- defect chalcopyrite zinc aluminum telluride: HSE06 phonon thermal conductivity in the direction of highest conductivity at 300 K from HSE06 Boltzmann transport calculations 6.34 W/m·K